* LaSeS in P2$_{1}$/c: r²SCAN effective electron mass in the c direction 0.38 m_0, electron m* (∥ b) 0.39 m_0, electron effective mass along the a axis 0.56 m_0
* C$_{8}$H$_{24}$N$_{4}$O$_{20}$P$_{4}$ in P$\bar{1}$: r2SCAN+rVV10 conduction-band effective mass at 18° from [111] 11 m_0, electron effective mass at 8° from the b axis 15 m_0
* LaOS in I4/mmm: r²SCAN in-plane (ab) electron effective mass 1.1 m_0, effective electron mass in the c direction 0.99 m_0
* C$_{14}$H$_{13}$NO$_{5}$ in P$\bar{1}$: r2SCAN+rVV10 conduction-band effective mass at 12° from [1$\bar{1}$0] 6.5 m_0, conduction-band effective mass at 22° from [11$\bar{1}$] 31 m_0, conduction-band effective mass at 18° from [111] 37 m_0
* C$_{18}$H$_{28}$N$_{4}$O$_{8}$ in P$\bar{1}$: r2SCAN+rVV10 electron effective mass at 13° from the c axis 3.2 m_0, conduction-band effective mass at 23° from [1$\bar{1}$0] 5.2 m_0, conduction-band effective mass at 18° from [110] 10 m_0
* CsLiThTe3 in Cmcm: r2SCAN+rVV10 electron effective mass along the a axis 0.40 m_0, effective electron mass in the c direction 1.4 m_0, electron m* (∥ b) 1.5 m_0
* C10H8N8Pt in C2/c: r2SCAN+rVV10 electron effective mass at 14° from the c axis 24 m_0, electron m* (∥ b) 27 m_0, electron effective mass at 14° from the normal to the bc plane 34 m_0
* C$_{12}$H$_{28}$Cd$_{3}$N$_{30}$O$_{2}$ in C2: r2SCAN+rVV10 electron effective mass at 2° from the c axis 1.1 m_0, electron effective mass at 2° from the normal to the bc plane 7.4 m_0, electron m* (∥ b) 15 m_0
* SrGeIrO$_{6}$ in P$\bar{3}$1c: r²SCAN in-plane (ab) electron effective mass 1.6 m_0, effective electron mass in the c direction 8.1 m_0
* K$_{2}$Y$_{4}$Cu$_{4}$Se$_{9}$ in C2/m: r²SCAN electron m* (∥ b) 0.29 m_0, electron effective mass along the a axis 1.0 m_0
* C$_{9}$H$_{19}$B$_{10}$N in P$\bar{1}$: r2SCAN+rVV10 conduction-band effective mass at 10° from [1$\bar{1}$1] 7.8 m_0, electron effective mass at 23° from the b axis 10 m_0, conduction-band effective mass at 19° from [10$\bar{1}$] 14 m_0
* C$_{10}$H$_{22}$O$_{2}$ in P2$_{1}$/c: r2SCAN+rVV10 electron m* (∥ b) 1.9 m_0, electron effective mass along the a axis 3.3 m_0, electron effective mass perpendicular to the ab plane 17 m_0